First-principles data

We ran r2SCAN+rVV10 on the (301) surface of AlP (aluminum phosphide) (space group P4<sub>2</sub>/mnm, tetragonal) and found that its surface energy is 0.96 J/m².

We ran r2SCAN meta-GGA on LiAl<sub>7</sub> (space group Fm-3m, cubic) and found that its volume is 16.0 Å³ per atom.

When the (101) surface of SbTeBr (space group Pnma, orthorhombic) is calculated with r2SCAN+D4, the ionization potential is 5.71 eV.

We ran r2SCAN meta-GGA on CaAl<sub>3</sub> (space group P6<sub>3</sub>/mmc, hexagonal) and found that its density is 2.47 g/cm³, its energy above competing phases is 12 meV/atom, its cohesive energy is 3.47 eV/atom and its states at Fermi level is 0.42 per eV per atom.

We ran r2SCAN meta-GGA on MgCu<sub>4</sub>P<sub>2</sub> (space group P4<sub>2</sub>/mnm, tetragonal) and found that its spin polarisation of the current, negative for the minority spin is 0.00 %, its lowest plasma frequency of any direction is 2.59 eV, its highest plasma frequency of any direction is 3.98 eV, its resistivity times mean free path is 31.1 10⁻¹⁶ Ω m², its resistivity times mean free path, along the best axis is 19.2 10⁻¹⁶ Ω m² and its resistivity times mean free path, along the worst axis is 44.8 10⁻¹⁶ Ω m².

When MgGaF<sub>3</sub> (space group R3m, rhombohedral) is calculated with r2SCAN+rVV10, the net magnetic moment is 0.00 μB per atom.

We ran the Bethe-Salpeter equation for an X-ray absorption spectrum (on r2SCAN's bands) on BaGeF<sub>6</sub> (barium hexafluorogermanate) (space group R-3m, rhombohedral) and found that its cross-section at the first peak of the F K edge by the Bethe-Salpeter equation is 1.49 Mb.

We ran isotropic Eliashberg theory in r2SCAN on BaLa<sub>2</sub>Sc<sub>2</sub>Ru<sub>2</sub>As<sub>2</sub>O<sub>5</sub> (space group I4/mmm, tetragonal) and found that its superconducting temperature by isotropic Eliashberg theory is 4.0 K.